First-principles data

Task: estimate the RPBE result for the (111) surface of OsIr3Pt4Si4 (space group P-43m).
Answer: DFT-RPBE adsorption energy E_ads of C 1.94 eV

Task: estimate the RPBE result for a (001)-oriented surface of LiThB4C4 (space group P4/mnc).
Answer: DFT-RPBE adsorption energy E_ads of C 3.00 eV

Q: What does RPBE give for the (01-12) surface of Tm2Rh3Ge (space group R-3m)?
A: The DFT-RPBE adsorption energy E_ads of C is 1.66 eV.

Q: What does RPBE give for the (010) surface of CePt4Ga (space group Cmmm)?
A: The DFT-RPBE adsorption energy E_ads of C is 2.83 eV, the RPBE adsorption energy of CH3 is 0.42 eV and the energy of adsorption of C minus that of CH3 using the Hammer–Hansen–Nørskov revised PBE (RPBE) functional is 2.41 eV.